Calculated properties

Task: estimate the ωB97X-D3(BJ) result for the reactant complex of the gas-phase silylation Ti(N(CH3)2)4 + SiH2Cl2 → Ti(N(CH3)2)3(SiHCl2) + HN(CH3)2 (singlet).
Answer: Ti–N distance (bond broken in the reaction) 2.11 Å, Mayer bond index of the Ti-N bond that the reaction cleaves 0.52, H–Si distance (bond broken in the reaction) 1.48 Å, Mayer bond index of the H-Si bond that the reaction cleaves 0.94, Ti–Si separation for the bond created by the reaction 3.27 Å and Ti-Si Mayer bond order (bond formed by the reaction) 0.06

Task: estimate the HSE06 result for oxygen vacancy near the Al2SiO5/GaN(0001) interface (5.0 Å into the amorphous Al2SiO5 from interface 1, the Ga face, (0001), of GaN against Al2SiO5, at a site bonded to 2 Al + 1 Si) (remark: one site in one model).
Answer: total spin moment in charge state +2 0.00 μ_B and minimum Al–Al distance across the vacancy (q = +2) 4.64 Å

Q: What does LAK ΔSCF on r2SCAN geometries give for an O atom (neighbours Ga at 1.80 Å (which has 4 O), Ga at 1.85 Å (4 O), In at 2.31 Å (6 O)) in amorphous oxide with a metal composition of In:Ga:Zn = 1:4:1 (defect-free, quenched sample 6) (remark: not checked against measurements; a learned potential made the glass)?
A: The core-electron binding energy shift ΔCEBE of O 1s from the O mean in the defect-free film is -0.07 eV.

Task: estimate the TASK result for interstitial-type H defect near the interface of an orthorhombic HfO2(100) layer on non-crystalline Al2O3 (6.3 Å into the orthorhombic HfO2 from interface 2, bonded to 1 O at charge +1, bonded to 2 Hf at charge -1) (remark: one site in one model; the H stays a proton, with its electrons on the stack's own atoms; its depth differs with its charge; the same calculation in HSE06 missed its lab check).
Answer: Hubbard U of the defect level, U_eff, with q = 0 as the middle charge state -3.66 eV

Task: estimate the r²SCAN result for InAlP2, P-4m2 phase, with 6.25% of P replaced by Ge (1.4 × 10^21 cm^-3) (ordered alloy, periodic array of neutral dopants, at the undoped r2SCAN lattice) (remark: the same calculation in HSE06 missed its lab check).
Answer: SOC-induced change in optical effective mass (undoped host, rigid bands, same hole concentration) 4 %

Q: What does r²SCAN give for N on C's site with added H near the interface of nitrided SiO2 on the polar faces of 4H-SiC (6.4 Å into the 4H-SiC from interface 1, the Si face, (0001), of 4H-SiC against nitrided SiO2) (remark: one site in one model; not checked against measurements)?
A: The binding energy relative to an isolated H atom with the Fermi level at midgap of 4H-SiC (positive = bound) is 0.68 eV and the H binding energy Eb (free-atom reference, positive if bound, EF at the 4H-SiC CBM) is 1.99 eV.

Task: estimate the r2SCAN ΔSCF on r2SCAN+rVV10 geometries result for an O atom (bonded to C, and to Hf of the surface) of intact adsorbed CO2 on (001) facet of monoclinic-phase HfO2, fluorinated to 7.6 bridging F per nm² (coverage 0.95 per nm²) (remark: not checked against measurements; one of several forms of this termination; the surface is metastable, as it has a lower form).
Answer: O 1s BE shift (reference: O attached to C in CO2 vapor) -0.32 eV, initial-state contribution to the O 1s core-level shift relative to O bonded to C in gas-phase CO2 1.33 eV and final-state relaxation contribution to the O 1s chemical shift from oxygen bonded to carbon in the free CO2 molecule -1.65 eV

Q: What does r2SCAN-D4 on a saddle from the learned potential OrbMol-v2 give for the gas-phase conversion of RuH2Cl2 to RuH3Cl via protonolysis by H2 with release of HCl (remark: not checked against measurements; DFT didn't confirm this saddle)?
A: The transition-state electronic energy relative to the separated reactants, triplet path is 181.9 kJ mol⁻¹.

Q: What does r2SCAN molecular dynamics give for the recoil ejection of O from the surface of adsorbate-free monoclinic ZrO2(001) surface after reconstruction (kick along the outward normal to the O atom, which has 3 O-Zr bonds to the surface and lies 1.62 Å below the highest atom, 1.07 nm² cell at 0 K, one trajectory after a recoil of 12.44 eV)?
A: The rise in potential energy 4.45 fs into the simulation is 0.77 eV, the rise in potential energy 9.11 fs into the simulation is 2.13 eV, the rise in potential energy 13.29 fs into the simulation is 3.67 eV, the rise in potential energy 19.02 fs into the simulation is 5.88 eV, the rise in potential energy 25.66 fs into the simulation is 7.02 eV and the rise in potential energy 31.9 fs into the simulation is 7.84 eV.

Q: What does ωB97X-D3(BJ) give for the TS of the protolysis HfCl2I2(g) + HI(g) → HfClI3(g) + HCl(g) (singlet path)?
A: The bond-forming H···Cl distance is 1.61 Å and the MBO(H···Cl) for the bond being formed is 0.38.

Task: estimate the r²SCAN result for the Al-decorated Σ5 (310)[001] symmetric tilt grain boundary in bcc W (1.26 solute atoms per nm²) (remark: this method missed its lab check).
Answer: segregation energy at the most stable site, relative to the most stable site in bulk W (negative = bound) -0.42 eV

Q: What does HSE06 on r2SCAN geometries give for BP (F-43m) with Se on 3.12% of the P sites (1.3×10²¹ cm⁻³) (periodic array of neutral dopants, at the undoped r2SCAN lattice, no spin-orbit coupling) (remark: not checked against measurements)?
A: The zone-folding-corrected Fermi velocity ratio vF(doped)/vF(undoped band) is 0.96, the unfolded-band spectral weight at kF is 85 %, the Se band character at EF is 4.9 % and the fraction of the band on the replaced host atom prior to doping, at the Fermi surface is 1.9 %.